{"compound": "LuZn3PAs2", "space_group": "P-6m2", "system": "+0.5% uniaxial strain along [0001]", "method": "PBE0@PBE", "theoretical smallest valence-to-conduction band gap at the same k-point [eV]": 2.381}
{"compound": "hexabromodisilane", "space_group": "C2/m", "system": "+1.12% shear strain between [100] and [010]", "method": "CHGNet 0.3.0+D3(BJ) (machine-learned potential)", "energy difference ΔE with respect to the unstrained lattice [meV/atom]": 0.026, "shearing stress (τ) [GPa]": 0.043}
{"compound": "Fe2PtPdNi4", "space_group": "Amm2", "method": "DFT (PBEsol)", "distance from iron to the furthest atom in its first coordination sphere [angstrom]": 2.675}
{"compound": "Pd2GaSb", "space_group": "Pmn2_1", "system": "on the lattice of Ni2GaSb", "method": "DFT (PBEsol)", "mean nearest-neighbour distance [angstrom]": 2.473, "average Pd-site bond length (10 nearest neighbors) [angstrom]": 2.647}
{"compound": "VMoO5", "system": "sheet, -1% uniaxial strain in its plane, at right angles to a shortest lattice vector", "method": "DFT (PBEsol)", "DOS within ~0.2 eV of E_F [states/eV per atom]": 0.224, "DOS spin polarization near E_F [%]": 26.43, "energy difference ΔE with respect to the unstrained lattice [meV/atom]": 0.216, "uniaxial membrane stress (negative in compression) [N/m]": -0.319}
{"compound": "NaLiTa2O6", "space_group": "R3", "system": "-3% biaxial strain in the (10-10) plane", "method": "DFT (PBE)", "volume [Å³/atom]": 11}
{"compound": "Y3GaAlN5", "space_group": "Cm", "method": "DFT (LDA)", "harmonic mean of the directional hole effective masses [mₑ]": 0.508}
{"compound": "ordered AlP0.25As0.75", "space_group": "Pmm2", "method": "DFT (PBEsol)", "remark": "without LO-TO splitting", "ω_max(Γ) [cm-1]": 413}
{"compound": "iron(III) telluride", "space_group": "P-31c", "method": "DFT (LDA)", "magnetic moment per atom [μ_B/atom]": 0.4}
{"compound": "TaWMoP3", "space_group": "R3", "method": "SevenNet-0 (machine-learned potential)", "frequency of the lowest Γ-point optical mode (negative values denote imaginary frequencies) [cm-1]": 69.49}
{"compound": "TiWS3Se", "space_group": "P3m1", "system": "-0.75% biaxial strain in the (0001) plane", "method": "DFT (PBE)", "DOS within ~0.2 eV of E_F [states/eV per atom]": 0.247}
{"compound": "TaNbO5", "space_group": "Pmmm", "method": "DFT (PBEsol)", "volume [Å³/atom]": 14}
{"compound": "ordered Hf0.75Ti0.25N", "space_group": "Cmmm", "method": "MACE-MPA-0 (machine-learned potential)", "volume [Å³/atom]": 11}
{"compound": "Zr5SiN8", "space_group": "I-4", "method": "DFT (LDA)", "ρ [g/cm^3]": 5.566, "mean nearest-neighbour distance [angstrom]": 1.932, "unit cell dimension a [angstrom]": 7.334, "c-axis length [angstrom]": 6.614, "average Zr-site bond length (4 nearest neighbors) [angstrom]": 2.107}
{"compound": "Ba2Au3Sb3O8", "space_group": "R32", "system": "at 5 GPa", "method": "PW91", "DOS within ~0.4 eV of E_F [states/eV per atom]": 0.356}
{"compound": "Ag2YInTe4", "space_group": "I-4", "method": "DFT (r2SCAN)", "theoretical band gap E_g [eV]": 1.5}
{"compound": "NbWSi4", "space_group": "Amm2", "system": "+2.4% biaxial strain in the (010) plane", "method": "DFT (PBEsol)", "remark": "doubtful", "energy difference ΔE with respect to the unstrained lattice [meV/atom]": 14.12}
{"compound": "SnSe2", "space_group": "P63mc", "system": "on the lattice of SnS2", "method": "PBE+D3(BJ)", "isotropic shear modulus μ (Hill approximation) [GPa]": 29.62, "VRH Young's modulus [GPa]": 77.45, "elastic modulus C11 [GPa]": 137.9, "elastic modulus C12 [GPa]": 57.33, "elastic modulus C13 [GPa]": 41.09, "elastic modulus C33 [GPa]": 78.70}
{"compound": "Ga2Al3P3As2", "space_group": "Imm2", "method": "HSE06@PBE", "theoretical band gap E_g [eV]": 2.2}
{"compound": "NbSiC2", "space_group": "P6_3mc", "system": "at 5 GPa", "method": "DFT (PBEsol)", "DOS within ~0.2 eV of E_F [states/eV per atom]": 0.413}
{"compound": "KLiO8I2", "space_group": "R-3m", "system": "at 2.5 GPa", "method": "DFT (PBE)", "remark": "doubtful", "harmonic mean of the directional hole effective masses [mₑ]": 2.208}
{"compound": "beta-cobalt aluminide", "system": "+0.5% biaxial strain in the (110) plane", "method": "DFT (r2SCAN)", "DOS within ~0.2 eV of E_F [states/eV per atom]": 0.364, "average electron speed at the Fermi level [10⁵ m/s]": 3.216, "energy difference ΔE with respect to the unstrained lattice [meV/atom]": 0.771, "⟨σ_∥⟩ (tension positive) [GPa]": 2.184}
{"compound": "GaPN2", "space_group": "P-62m", "method": "r²SCAN+rVV10", "DOS within ~0.4 eV of E_F [states/eV per atom]": 0.257}
{"compound": "GaAlNAs", "space_group": "P3m1", "system": "-1.6% biaxial strain in the (0001) plane", "method": "DFT (LDA)", "remark": "doubtful", "average electron speed at the Fermi level [10⁵ m/s]": 4.318}